First-principles data

With PET-MAD-S 1.6 (machine-learned potential), we obtain for 2H-SiC [P63mc] (+2.4% biaxial strain in the (10-10) plane, other dimensions held) an E_strain of 19.05 meV atom⁻¹ and an average in-plane stress (tensile positive) of 11.80 GPa. Calculations on Co3NiSi8 [Pm-3m] (+2.4% uniaxial strain along [001]) with PET-MAD-S 1.6 (machine-learned potential) yield an E_strain of 2.830 meV atom⁻¹ and a uniaxial stress (tension positive) of 3.089 GPa. Calculations on PtS4Zr [P2/m] (+1.6% biaxial strain in the (100) plane) with PBE+D3(BJ) yield an E_strain of 4.219 meV atom⁻¹ and an average in-plane stress (tensile positive) of 2.169 GPa. Calculations on Ba2O6SnTi [Amm2] (+2.4% uniaxial strain along [001]) with rigid-ion Morse (force field) (remark: doubtful) yield an E_strain of 5.396 meV atom⁻¹ and a uniaxial stress (tension positive) of 5.303 GPa. With PBE, we obtain for cubic barium titanate (+0.8% biaxial strain in the (110) plane) an E_strain of 1.674 meV atom⁻¹ and an average in-plane stress (tensile positive) of 2.728 GPa. With PBEsol, we obtain for Ge9Si5 [R3m] (-1.6% biaxial strain in the (0001) plane) an E_strain of 6.778 meV atom⁻¹ and an average in-plane stress (tensile positive) of -3.161 GPa. Calculations on Mg2SiO4 [P-3m1] (+3% biaxial strain in the (10-10) plane, other dimensions held) with PET-OMat-S+D3(BJ) (machine-learned potential) yield an E_strain of 17.86 meV atom⁻¹ and an average in-plane stress (tensile positive) of 8.454 GPa. With PET-OMat-S (machine-learned potential), we obtain for orthorhombic magnesium silicon nitride (+2% uniaxial strain along [100]) an E_strain of 3.333 meV atom⁻¹ and a uniaxial stress (tension positive) of 4.999 GPa.